With SevenNet-l3i5+D3(BJ) (machine-learned potential), we obtain for In2SeS (space group R3m) (under +1.12% shear between [1-100] and [0001]) a strain energy of 0.091 meV per atom and a shear stress τ of 0.091 GPa.

With DFT (PBEsol), we obtain for WO3 (space group P4/nmm) (+0.75% uniaxial strain along [001]) a strain energy of 0.345 meV per atom and a σ_uniaxial (tensile > 0) of 1.372 GPa.

Calculations on PdCoSe2 (space group R-3m) (+2.4% equibiaxial strain in (0001), other strain components zero) with PET-OMat-S (machine-learned potential) yield a strain energy of 9.213 meV per atom and an average in-plane normal stress (+ tensile, − compressive) of 3.108 GPa.

Calculations on trigonal tellurium ((0001) in-plane biaxial strain of +1%) with PBE+D3+SOC yield a strain energy of 1.029 meV per atom and an average in-plane normal stress (+ tensile, − compressive) of 0.465 GPa.

Calculations on SnGeBi4Te8 (space group C2/m) (-2.25% biaxial strain in the (001) plane, other dimensions held) with GFN1-xTB (tight binding) (remark: doubtful: it relaxed to a cell whose proportions differ from the given one's by over 8%) yield a strain energy of 14.18 meV per atom and an average in-plane normal stress (+ tensile, − compressive) of -3.187 GPa.

Calculations on Ge4SSe2Te (space group Pm) (+2% uniaxial strain along [100]) with rev-vdW-DF2 yield a strain energy of 0.555 meV per atom and a σ_uniaxial (tensile > 0) of 0.375 GPa.

Calculations on Pt10AuAlP2 (space group Pmmm) ((001) in-plane biaxial strain of +0.75%) with DFT (PBE) yield a strain energy of 1.059 meV per atom and an average in-plane normal stress (+ tensile, − compressive) of 1.321 GPa.

With DFT (PBEsol), we obtain for CdSbS2Br (space group C2/m) (-3% axial strain in the [100] direction) a strain energy of 2.975 meV per atom and a σ_uniaxial (tensile > 0) of -1.314 GPa.

With DFT (PBEsol), we obtain for TaNbO5 (space group P2/m) ((001) in-plane biaxial strain of -0.75%) a strain energy of 1.433 meV per atom and an average in-plane normal stress (+ tensile, − compressive) of -1.854 GPa.

With MEAM (force field), we obtain for L1₁-ordered PtCu ([0001] axis strained by +2%, remaining dimensions unchanged) a strain energy of 3.486 meV per atom and a σ_uniaxial (tensile > 0) of 3.930 GPa.

Calculations on Ga2B3P5 (space group Imm2) (+1.2% axial strain in the [001] direction) with PET-OMAD-S+D3(BJ) (machine-learned potential) yield a strain energy of 1.253 meV per atom and a σ_uniaxial (tensile > 0) of 2.367 GPa.

With PET-MAD-S 1.6 (machine-learned potential), we obtain for LiLu4AlSe8 (space group F-43m) ((110) in-plane biaxial strain of +2.4%) a strain energy of 8.725 meV per atom and an average in-plane normal stress (+ tensile, − compressive) of 2.280 GPa.

Calculations on W4Mo (space group Fmmm) (-1.5% biaxial strain in the (100) plane, other dimensions held) with PET-MAD-S 1.6 (machine-learned potential) yield a strain energy of 12.11 meV per atom and an average in-plane normal stress (+ tensile, − compressive) of -8.371 GPa.

Calculations on PtCu3Al8 (space group C222) (-3% equibiaxial strain in (100), other strain components zero) with DFT (PBEsol) (remark: doubtful) yield a strain energy of 26.00 meV per atom.

With DFT (PBEsol), we obtain for HfO2 (space group P42/nmc) (+4.5% shear strain between [001] and [100]) a strain energy of 1.974 meV per atom and a shear stress τ of 1.233 GPa.

Calculations on Al2CS (space group R3m) ((0001) in-plane biaxial strain of -2%) with DFT (PBE) yield a strain energy of 11.09 meV per atom and an average in-plane normal stress (+ tensile, − compressive) of -5.819 GPa.

With PET-OMAD-S (machine-learned potential), we obtain for A15 V3Ge (space group Pm-3n) ((001) in-plane biaxial strain of -3%) a strain energy of 24.21 meV per atom and an average in-plane normal stress (+ tensile, − compressive) of -10.31 GPa.

Calculations on Cu2ZnSnSe4 (space group I-42m) (-0.8% uniaxial strain along [100]) with DFT (PBE) yield a strain energy of 0.200 meV per atom and a σ_uniaxial (tensile > 0) of -0.313 GPa.

Calculations on SnSi3O8 (space group Immm) (+3% equibiaxial strain in (010), other strain components zero) with DFT (PBE) yield a strain energy of 30.39 meV per atom and an average in-plane normal stress (+ tensile, − compressive) of 16.48 GPa.

Calculations on Li2TaNbO6 (space group C2) (-0.75% biaxial strain in the (001) plane) with DFT-LDA yield a strain energy of 1.164 meV per atom and an average in-plane normal stress (+ tensile, − compressive) of -2.256 GPa.

With SevenNet-0 (machine-learned potential), we obtain for Cs2Pb2Cl3Br3 (space group Pmmm) (+0.8% axial strain in the [010] direction) a strain energy of 0.323 meV per atom and a σ_uniaxial (tensile > 0) of 0.316 GPa.

Calculations on FePtPdNi (space group Pmmm) ((100) in-plane biaxial strain of -1.2%) with EAM (force field) yield a strain energy of 1.268 meV per atom and an average in-plane normal stress (+ tensile, − compressive) of -1.390 GPa.

Calculations on W3Al (space group Immm) (+2.4% axial strain in the [001] direction) with EAM (force field) yield a strain energy of 8.276 meV per atom and a σ_uniaxial (tensile > 0) of 6.760 GPa.

Calculations on CuAu-I-type Ga2SbAs ((100) in-plane biaxial strain of +0.75%) with PW91 yield a strain energy of 1.098 meV per atom and an average in-plane normal stress (+ tensile, − compressive) of 0.844 GPa.

Calculations on In2AlAsSb2 (space group F222) (+3% equibiaxial strain in (001), other strain components zero) with PET-OMat-S (machine-learned potential) yield a strain energy of 14.71 meV per atom and an average in-plane normal stress (+ tensile, − compressive) of 2.881 GPa.

With PET-MAD-S 1.6+D3(BJ) (machine-learned potential), we obtain for YLuO3 (space group R3c) (+1.5% axial strain in the [11-20] direction) a strain energy of 1.879 meV per atom and a σ_uniaxial (tensile > 0) of 2.931 GPa.

Calculations on Sn3S5Se (space group P3m1) ((0001) in-plane biaxial strain of -1.5%) with PET-OMat-S+D3(BJ) (machine-learned potential) yield a strain energy of 4.616 meV per atom and an average in-plane normal stress (+ tensile, − compressive) of -2.215 GPa.

With MACE-MPA-0 (machine-learned potential), we obtain for FeCoPtNi (space group Pmmm) (-1.5% axial strain in the [010] direction) a strain energy of 1.502 meV per atom and a σ_uniaxial (tensile > 0) of -2.567 GPa.

With DFT-LDA, we obtain for Sn2Ge2SSe3 (space group R-3m) ((0001) in-plane biaxial strain of +2.4%) a strain energy of 7.344 meV per atom and an average in-plane normal stress (+ tensile, − compressive) of 2.196 GPa.

Calculations on Ge2BiSbTe5 (space group R3m) ((0001) in-plane biaxial strain of -0.5%) with rev-vdW-DF2 yield a strain energy of 0.477 meV per atom and an average in-plane normal stress (+ tensile, − compressive) of -0.400 GPa.

Calculations on WMo3S6Se2 (space group Pmm2) (+2.4% shear strain between [100] and [001]) with r2SCAN+D3(BJ) yield a strain energy of 2.823 meV per atom and a shear stress τ of 2.036 GPa.

With PET-MAD-S 1.6 (machine-learned potential), we obtain for NbPSe (space group Immm) ([010] axis strained by +3%, remaining dimensions unchanged) a strain energy of 5.925 meV per atom and a σ_uniaxial (tensile > 0) of 2.708 GPa.